First-principles data

Formula; Symmetry; Theory; Result
(100)-oriented triiron silicide surface; I-42m, tetragonal; r²SCAN; γ_surf 2.1 J/m²
Ba3 Na1 O1; Amm2, orthorhombic; r²SCAN; "D_calc 3.17 g cm⁻³; formation energy ΔEcp relative to the most competing phases 55 meV per atom; cohesive energy Ec 3.09 eV atom⁻¹; DOS at the Fermi level 0.67 per eV per atom"
Al1 N2 Zr4; P63/mmc, hexagonal; r²SCAN; "formation energy ΔEcp relative to the most competing phases 103 meV per atom; cohesive energy Ec 6.37 eV atom⁻¹; DOS at the Fermi level 0.40 per eV per atom"
(21-31)-oriented Co4 Ga1 Ge3 surface; R3, rhombohedral; r²SCAN; γ_surf 1.5 J/m²